Calculated properties

formula, symmetry, case, method, remark, result
gas-phase dissociation CoMe⁻ → Co + CH3⁻, -, -, ωB97M-V//ωB97X-D3(BJ), not checked against measurements; the double hybrid and the other functionals disagree; a ground state's spin is unsure, dissociation energy (T = 0 K) 3.06 eV
amorphous SiO2 with 4.1 OH per nm², -, "N atom (in C8H18N2W; bonded to C and W; one of 2 alike) of the adsorbed product of the step O-H* + O-W(NtBu)2(NMe2)* → (O)2W(NtBu)2* + HNMe2 (earlier: W(NtBu)2(NMe2)2 binds at O-H and loses NMe2 as HNMe2), coverage 0.69 per nm²", PBEsol ΔSCF on r2SCAN+rVV10 geometries, "not checked against measurements; one small patch, and a learned potential made the glass; the surface is metastable, as it has a lower form; the product may have lower forms", core-level N 1s binding-energy shift (relative to N bonded to C and W in gaseous W(NtBu)2(NMe2)2) 0.78 eV
PtAl, "P213, #198", "unsupported 0.98-nm-thick nanosheet with (100) faces, made, thickness: 8 atomic layers, termination on both faces: Al/Pt cut 0.92 Å above the next Al/Pt layer, temperature: 300 K, current direction: less conductive in-plane <100>", PBEsol + non-self-consistent spin-orbit coupling on rescaled r2SCAN geometries, not checked against measurements, ballistic electrical conductance per unit width with a rigid -0.2 eV shift of the Fermi level 4.19 G₀/nm; ballistic electrical conductance per unit width with a rigid -0.1 eV shift of the Fermi level 4.81 G₀/nm; ballistic electrical conductance per unit width with a rigid +0.1 eV shift of the Fermi level 4.74 G₀/nm; ballistic electrical conductance per unit width with a rigid +0.2 eV shift of the Fermi level 4.64 G₀/nm
"hydroxylated monoclinic ZrO2(-111), with 4.5 bridging OH per nm²", -, surface Zr atom (bonded to 7 O; 1.2 Å below the surface's top heavy atom; one of 3 alike), HSE06 ΔSCF on r2SCAN+rVV10 geometries, "its lab check passed, but had no case like this; less sure for a transition metal in a compound", Zr 3d5/2 binding energy shift relative to the substrate peak 0.48 eV
bare Mo(110), -, "MoO2Cl2 adsorbed on a full inhibitor layer of 1-hexyne (bound by BuCCH → C6H9* + ½ H2; 5.9 per nm²), 1.54 nm² cell", r2SCAN+rVV10, not checked against measurements, non-dissociative adsorption energy (negative if bound) -0.46 eV
H2O + SiH(GeH3)(SiH3)2 reaction yielding Si(OH)(GeH3)(SiH3)2 + H2 in water, -, "1 M in pure H2O, no dissociation, no explicit solvent waters", r2SCAN-D4/SMD//B3LYP-D4, checked against only a few measurements, reaction Gibbs energy Δ_rG at 25 °C -39.9 kJ mol⁻¹
V_O centre in the near-interface region of the SiO2/4H-SiC(11-20) system, -, "0.0 Å into the amorphous SiO2 from interface 1, total charge 0, reaction: Si-Si + H2 → Si-H + H-Si", HSE06 + transition-state theory with a kT/h prefactor, one path at one site in one model; may include a change elsewhere in the stack; the reactants have a lower arrangement; not checked against measurements, base-10 logarithm of the zero-point-corrected forward rate in s⁻¹ at 125 °C -10.5; base-10 logarithm of the zero-point-corrected forward rate in s⁻¹ at 400 °C -0.7
"bare tetragonal W2N(001), of the β-Mo2N type", -, "reaction H2 → H* + H* (on the surface's metal atoms), in-plane cell area 1.46 nm², pressure of the gas 10 Pa", transition-state theory on r2SCAN+rVV10, this method missed its lab check on barriers; assumes that the H is carried off; the adsorbed molecule has a nearly broken bond; the slab has a lower form, "base-10 logarithm of the per-site net rate in s⁻¹ at 150 °C, assuming no competing reactions 5.3; base-10 logarithm of the per-site net rate in s⁻¹ at 250 °C, assuming no competing reactions 5.2; base-10 logarithm of the per-site net rate in s⁻¹ at 350 °C, assuming no competing reactions 5.2; base-10 logarithm of the per-site net rate in s⁻¹ at 450 °C, assuming no competing reactions 5.1"